{"formula": "As4Sc5Se", "sg": "No. 71", "xc": "LDA", "average DOS within approximately ±0.4 eV of the Fermi level [states/eV per atom]": 0.241}